Computed values

Task: estimate the DFT-PBE result for Ba2MnSnO6 (#164) (-0.5% [0001] uniaxial strain).
Answer: average strain perpendicular to the loading direction 0.050 %